Task: estimate the DFT (PBEsol) result for KAg₂PS₄ (space group I4̄2m) (+3% biaxial strain in the (100) plane).
Answer: elastic strain energy 4.997 meV atom⁻¹ and mean in-plane stress (negative in compression) 1.217 GPa

Q: What does DFT (PBE) give for VOsGe (space group Cm)?
A: The cell length a is 12.91 Å, the cell parameter along the b axis is 7.149 Å, the unit-cell edge length c is 6.595 Å and the ∠(a, c) of the conventional cell is 120.1 degrees.

Q: What does DFT-LDA give for K2Te (space group P63/mmc)?
A: The cell length a is 5.665 Å, the unit-cell edge length c is 7.327 Å, the ρ is 3.356 g/cm3 and the average nearest-neighbor distance is 3.402 Å.
In experiments on K2Te (fluorite, Fm-3m), the density is 2.51 g/cm³ (X-ray).

Q: What does DFT-LDA give for CaO2 (space group I4/mmm) (remark: doubtful: it includes the strain energy of another functional's geometry)?
A: The heat of formation is -2.27 eV atom⁻¹.
Experiment gives CaO2 (I4/mmm) a formation enthalpy of -157.5 kcal/mol (CaC2 type, 298 K).